DFT results

Crystal & Symmetry & Theory & Mean atomic volume [Å^3/atom] \\
\hline
TiRh2Zn & Pmmm & GGA-PBEsol & 13.7 \\